Within HSE06 hybrid DFT, CsAg<sub>2</sub>RhF<sub>6</sub> in R-3, No. 148 is found to have a computed band gap of 3.93 eV.
Within DFT-LDA, Zn<sub>4</sub>Si in I4/m, No. 87 (using the Al<sub>4</sub>Si cell parameters) is found to have a computed band gap of 0.00 eV.